When the aqueous cleavage of the Si-O bond of Si(OH)3-OGa(OH)2(H2O) (a cluster model of a silicate of Ga) by HF (3 further explicit waters, etchant at 1 mol/L, associative path) is calculated with ωB97M-V/SMD//B3LYP-D4 (remark: this method missed its lab check; includes the metal's uptake of water; the metal may hold too few waters; forms with a further bridge, which can be much lower, were left out), the Gibbs energy ΔG of the post-reactive complex relative to the reactants at infinite separation (25 °C) is -9.1 kJ mol⁻¹.

We ran r²SCAN on the Σ3 (11-1)/(-1-15)[1-10] asymmetric tilt grain boundary in rock-salt ZrN (remark: not checked against measurements; a lower structure may exist) and found that its work of separation from the relaxed surface energies of the pristine crystal is 2.78 J/m².

We ran r2SCAN-D4//ωB97X-D3(BJ) on gaseous BeBr2 (name: beryllium dibromide) (remark: not checked against measurements) and found that its vertical ionisation energy (VIE) is 10.64 eV, its adiabatic ionization energy (AIE) is 10.68 eV, its electron affinity (adiabatic) is 0.60 eV and its anion vertical detachment energy is 1.62 eV.

We ran ωB97M-V/SMD//B3LYP-D4 with 12 explicit outer waters on the aqueous equilibrium [Ga(H2O)6]³⁺ + NO2⁻ ⇌ [Ga(NO2)(H2O)5]²⁺ + H2O (ligand, in any protonation state: nitrite) (remark: this method missed its lab check; the method's mean absolute error on like measurements is 1.8 log units) and found that its common logarithm of the equilibrium binding constant at 25 °C is 2.6 and its standard reaction Gibbs energy at 25 °C is -14.9 kJ mol⁻¹.

When a Ga atom (neighbours O at 1.80, 1.82 and 1.83 Å; H at 1.74 Å; nearest metal Ga at 3.05 Å; 1.74 Å from the defect) at an O vacancy holding one H (charge 0; as H on metal; the missing O was bonded to 3 Ga; nearest metals Ga at 1.9 Å, Ga at 1.9 Å, Ga at 2.0 Å, Ga at 3.3 Å and Ga at 3.3 Å) in amorphous InGaZnO_x (In/Ga/Zn molar ratio 1/3/2) is calculated with LAK on r2SCAN geometries (remark: not checked against measurements; a learned potential made the glass; it may ionize in a larger cell; the isotropic part lacks core polarization; this form is never the stable one in HSE06), the isotropic ⁶⁹Ga hyperfine interaction A_iso is 182 MHz, the smallest-magnitude principal value of the ⁶⁹Ga hyperfine tensor is 169 MHz, the principal ⁶⁹Ga hyperfine coupling constant of intermediate magnitude is 171 MHz and the principal ⁶⁹Ga HFCC (largest in magnitude) is 205 MHz.

When Zn at the Li position (ZnLi) in ferroelectric LiNbO₃ in No. 161 is calculated with r²SCAN, the no. of unpaired electrons for defect charge +1 is 0.0 and the no. of unpaired electrons for defect charge 0 is 1.

We ran harmonic transition-state theory on r2SCAN+rVV10//rev-vdW-DF2 on the reaction SiBr2Cl* → SiBr2* + Cl* on Si-terminated ZrSi2(021) (axes c < a < b) (remark: the same calculation in rev-vdW-DF2 missed its lab check on barriers; the saddle has no imaginary mode on a rigid slab; the surface itself rearranges) and found that its log10 k_f(200 °C) in s⁻¹ is 6.1, its log10 k_f(300 °C) in s⁻¹ is 7.2, its log10 k_f(400 °C) in s⁻¹ is 8.0 and its log10 of the reverse rate constant in s⁻¹ at 300 °C, per site at unit coverages is 0.5.

When the gas-phase reaction Al(CH3CH(CH2)CH3)2I → AlH(CH3CH(CH2)CH3)I + CH3C(CH2)CH3 is calculated with CCSD(T)//PBE0-D3(BJ) (remark: the same calculation in ωB97M-V missed its lab check), the reaction enthalpy Δ_rH at T = 298 K is 109.9 kJ mol⁻¹.

We ran ωB97M-V//r2SCAN+rVV10 on an inhibitor layer of 1-octanethiol (bound by OctSH + OH* → C8H17S* + H2O) on a-Al₂O₃ with a surface OH coverage of 7.2 per nm² (supercell area of 1.11 nm²) (remark: r2SCAN+rVV10 missed its lab check on layers' densities and losses; one patch of a glass that a learned potential made; the full layer is unfavourable at 200 °C and 100 Pa; the slab has a lower form) and found that its coverage at saturation, defined by site exhaustion or by further molecules gaining over 0.7 eV less than the first is 5.4 molecules per nm².

We ran CCSD(T)//ωB97X-D3(BJ) on the CoBr₂ + Br⁻ channel of DEA to gaseous CoBr₃ (remark: not checked against measurements; some of this molecule's thresholds have a large triples correction) and found that its minimum energy thermochemically required for the reaction at 0 K is -1.91 eV.

When SiCl(CH₃)₃ + SiH₄ → CH₃SiCl(CH₃)SiH₃ + CH₄ (silylation, gas phase) is calculated with ωB97X-D3(BJ), the entropy of reaction at 298 K and 1 bar is 14.1 J/(mol K) and the zero-point energy difference (products minus reactants) is 4.4 kJ mol⁻¹.

When the gas-phase dissociation RuCl3(NH2) → RuCl3 + NH2 is calculated with PBE0-D3(BJ)//ωB97X-D3(BJ) (remark: not checked against measurements), the bond dissociation energy D_0 is 2.39 eV.

We ran rev-vdW-DF2 on AlH2 adsorbed on Al/Ir-terminated IrAl(110) (remark: a bond is so stretched that an adsorbate may be little more than its pieces) and found that its closest Al(ads)–Ir(surf) contact is 2.40 Å, its shortest bond from adsorbate Al to surface Al is 2.94 Å, its closest H(ads)–Ir(surf) contact is 1.64 Å and its d(Al–H) in the adsorbate is 1.58 Å.

We ran scalar-relativistic ωB97M-V on the B–Zr pair (neutral atoms, isolated) (spin treatment: unrestricted, state: lowest found) (remark: unlike r2SCAN's) and found that its number of excess majority-spin electrons at a distance of 0.35 Å is 1 and its number of excess majority-spin electrons at a distance of 1.8 Å is 1.

We ran r2SCAN+rVV10 on the reaction C4H10N* → C4H9N + H* at a full inhibitor layer of butylamine (bound by BuNH2 → C4H10N* + ½ H2; 5.9 per nm²) on clean Mo(110) (supercell area of 1.54 nm²) (remark: this method missed its lab check on layers' densities and losses; a lower path may exist) and found that its barrier height is 0.96 eV.

We ran LAK on r2SCAN geometries on an In atom (with a share of the trapped electrons; neighbours O at 2.09, 2.20 and 2.22 Å; nearest metal Zn at 2.91 Å; 3.87 Å from the defect) at interstitial H (charge -1; as a hydroxyl; nearest metals Zn at 2.3 Å, Ga at 2.5 Å, Zn at 2.8 Å, Ga at 2.9 Å and Ga at 3.2 Å) in non-crystalline InGaZnO₄ (remark: such values missed their lab check, which had only other elements; a learned potential made the glass; it may ionize in a larger cell; metals trap two of the electrons, and in HSE06 such forms are almost never as stable as charge +1; includes a lasting rearrangement of the glass) and found that its indium-115 quadrupolar coupling C_Q is 248 MHz and its quadrupolar asymmetry parameter η_Q is 0.27.